First-principles data

BaCa2MgSi2O8 (P-3), S substituting for O (4-fold site), 4.17% S | AM05 | calculated widest gap near the Fermi level: 4.572 eV | calculated gap between filled and empty levels: 4.572 eV
K2PbZrSe4 (P2/m), Sr substituting for K (site 1 of 2), 1 in 8 | MGGAC | calculated widest gap near the Fermi level: 0.745 eV | calculated gap between filled and empty levels: 0.000 eV
GeTe (P3m1), two-dimensional crystal, 3 layers | HSE03+SOC (remark: doubtful: this k-mesh is coarse for a metal) | electron affinity: 4.4 eV [experimental value: GeTe (R3m): electron affinity = 4.2 eV (2e+20 carriers per cm³, from Al-Al2O3-GeTe junction, tunnelling)]
V4SbSe8(001) (F-43m), 15.3 Å film | hybrid DFT (HSE06) | net moment: 0.6 μB per atom
AlCoNiCu (Pmmm) | TM | net moment: 0.2 μB per atom
ScNb2Rh9 (P4/mmm), platinum substitutional on rhodium (site 4 of 4), 5.56% Pt | DFT (r2SCAN) | lattice constant a: 3.877 Å | lattice constant c: 11.67 Å | mean distance from the doped site to its 12 nearest neighbours: 2.758 Å | change in volume per atom: 0.346 %
TaCo5Al4 (P4/mmm) | hybrid DFT (HSE06) | density of states within about 0.2 eV of the Fermi level: 0.176 states/eV per atom
CaLa2Cu2O6 (I4/mmm), (101) surface, 11.1 Å film | r²SCAN+D3(BJ) | work function: 4.3 eV
Mo2GeSi3 (P4mm), (110) surface, 6.8 Å film | DFT (r2SCAN) | mean distance to the nearest neighbour: 2.540 Å | distance between the film's outermost nuclei: 4.875 Å | shortest distance between two atoms: 2.504 Å
Ga2Al2SbP3 (Pm) | DFT (r2SCAN) (remark: doubtful: it includes the strain energy of another functional's geometry) | energy of formation: -0.5 eV per atom
NaLa2NbO6 (R3), lead substitutional on lanthanum (site 2 of 2), 1 in 6 | DFT-LDA (remark: doubtful) | net spin moment of the cell: 0.003 μB | largest spin moment on one atom: 0.000 μB
MnAuZn2(100) (I-4m2), 8.0 Å film | HSE12s | calculated band gap: 0.0 eV
Sr2GdRuO6 (P21/c), neutral oxygen self-interstitial, 40-atom cell | MS1 (remark: not the ground state; doubtful) | net spin moment of the cell: 26 μB | largest spin moment on one atom: 6.825 μB
MgIn2 (I4/mmm), neutral Mg-on-In antisite, 27-atom cell | DFT (PBEsol) | mean outward shift of the defect site's first shell of neighbours: -0.018 Å | largest shift of a host atom: 0.078 Å
ZrSn2S5Se (Cm), chlorine substitutional on sulfur (site 2 of 5), 1 in 15 | DFT-LDA | calculated gap between filled and empty levels: 0.000 eV
Hf4C3 (R-3m) | hybrid DFT (HSE06) | density of states within about 0.2 eV of the Fermi level: 0.335 states/eV per atom